First-principles data

crystal  space group  system  method  remark  result
LaNiLi  P-62m  -  r²SCAN  -  D(E) averaged from about 0.2 eV below to about 0.2 eV above EF 0.584 states/eV per atom
SbGaPAs  R3m  -  LDA  doubtful: it relaxed to a cell whose proportions differ from the given one's by over 8%  D(E) averaged from about 0.2 eV below to about 0.2 eV above EF 0.174 states/eV per atom; mean Fermi velocity ⟨vF⟩ 5.790 10⁵ m/s
FeCo2  P-6m2  (0001) plane strained biaxially by +2.4%, remaining dimensions unchanged  PBEsol  -  D(E) averaged from about 0.2 eV below to about 0.2 eV above EF 1.442 states/eV per atom; spin polarization P close to the Fermi level -30.31 %; highest spin moment of any atom 2.244 Bohr magnetons; strain energy 12.94 meV per atom; mean in-plane stress σ∥ (positive = tensile) 7.574 GPa
TiNb2N3  P-3m1  same cell size and shape as HfNb2N3  LDA  -  D(E) averaged from about 0.2 eV below to about 0.2 eV above EF 0.498 states/eV per atom
NbMoSe2Te2  P-6m2  -  PBE+D3(BJ)  doubtful: the average over energy may be far from the value at the Fermi level itself, and can even change the other way  D(E) averaged from about 0.2 eV below to about 0.2 eV above EF 0.815 states/eV per atom
CuIn2  Immm  -  PBEsol  -  D(E) averaged from about 0.2 eV below to about 0.2 eV above EF 0.311 states/eV per atom; mean Fermi velocity ⟨vF⟩ 11.73 10⁵ m/s
Re3Bi2S3  P-62m  -  PBEsol  -  D(E) averaged from about 0.2 eV below to about 0.2 eV above EF 0.865 states/eV per atom
Li5MoNAs2  P4/mmm  -  PBEsol  -  D(E) averaged from about 0.2 eV below to about 0.2 eV above EF 0.373 states/eV per atom